Ac4SiGeI4 in No. 10, -1.2% (001) biaxial strain by rev-vdW-DF2 -> longest Ac–neighbour distance in the first coordination sphere 3.406 Å, (001) out-of-plane strain 0.996 %